{"compound": "IrRh2In4", "space_group": "R-3m", "system": "(10-11) slab, film 3.8 angstroms in thickness", "method": "r2SCAN meta-GGA", "surface formation energy [J/m^2]": 1.26}
{"compound": "Co4PdNi2", "space_group": "Cm", "method": "DFT (PBEsol)", "magnetic moment [μB/atom]": 1.18}
{"compound": "MgAg2Zn", "space_group": "P4/mmm", "method": "HSEsol+SOC", "density of states within about 0.4 eV of the Fermi energy [states/eV per atom]": 0.231}
{"compound": "RuIr4", "space_group": "R-3m", "system": "(10-11) slab, film 7.0 angstroms in thickness", "method": "HSE06 hybrid DFT", "work function Φ [eV]": 5.20}
{"compound": "ordered CdS0.625Se0.125Te0.25", "space_group": "Pmm2", "system": "mercury atom occupying a cadmium lattice site (HgCd) (site 1 of 6), 1 out of 16", "method": "DD-RSH-CAM", "calculated largest E_g near the Fermi energy [eV]": 1.569, "calculated energy separation between the highest filled and lowest empty states [eV]": 1.569}
{"compound": "Ga2AlP3", "space_group": "Cc", "system": "(010) slab, film 5.8 angstroms in thickness", "method": "GW (G₀W₀@PBEsol)", "calculated VBM–CBM gap [eV]": 1.66}
{"compound": "LaIrO5", "space_group": "C2/c", "system": "N substituting for O (site 1 of 3), 10% N", "method": "r2SCAN meta-GGA", "density of states within about 0.4 eV of the Fermi energy [states/eV per atom]": 0.376, "spin polarization near E_F [%]": 24.58, "net magnetic moment of the simulation cell (spin only) [μB]": 1.179, "highest spin moment of any atom [μB]": 0.281}
{"compound": "Nb2Mo3Si10", "space_group": "Fmmm", "method": "r2SCAN+SOC", "density of states within about 0.4 eV of the Fermi energy [states/eV per atom]": 0.229}
{"compound": "BaCaCuO3", "space_group": "C2/m", "system": "(100) slab, film 6.2 angstroms in thickness", "method": "r2SCAN+D3(BJ)-ATM", "surface formation energy [J/m^2]": 0.74}
{"compound": "Sc3Pd2", "space_group": "P4/mbm", "method": "r2SCAN meta-GGA", "density of states within about 0.2 eV of the Fermi energy [states/eV per atom]": 0.904}
{"compound": "ordered W0.5Mo0.5Se0.5Te1.5", "space_group": "P-6m2", "system": "niobium atom occupying a tungsten lattice site (NbW) (next to 6 Te), 1 out of 6", "method": "rev-vdW-DF2", "length of lattice vector a [angstrom]": 3.483, "lattice parameter c [angstrom]": 27.66, "average distance from the dopant site to its 6 nearest neighbors [angstrom]": 2.764, "atomic volume change ΔΩ/Ω_0 [%]": 0.375}
{"compound": "ordered Mg0.2Cd0.2Zn0.6Te", "space_group": "Cm", "system": "(010) slab, film 4.4 angstroms in thickness", "method": "HSE06 hybrid DFT", "mean nearest-neighbor separation [angstrom]": 2.616, "film thickness (nucleus to nucleus) [angstrom]": 2.993, "closest atom–atom distance [angstrom]": 2.573}